Computed values

Calculations on VTi2SiC4 (P3m1) with DFT (PBEsol) yield a density of electronic states g(E) within roughly 0.2 eV on either side of the Fermi level of 0.351 states/eV per atom, a VRH shear modulus G of 55.55 GPa, an aggregate Young's modulus Y (VRH) of 152.0 GPa, an elastic stiffness constant C11 of 307.2 GPa, an elastic stiffness constant C12 of 138.4 GPa and an elastic stiffness constant C13 of 130.9 GPa. Calculations on Ni2Si (Pmmn) with hybrid DFT (HSE06) yield a density of electronic states g(E) within roughly 0.2 eV on either side of the Fermi level of 0.226 states/eV per atom.